* hexagonal lanthanum oxide (P3̄m1), neutral V(O) center (6-fold site), 30-atom cell: PBE0@PBE calculated widest gap near the Fermi level 4.071 eV, calculated gap between filled and empty levels 1.883 eV [lab value: undoped La2O3 (P-3m1): band gap = 6.0 eV (indirect, approximate)]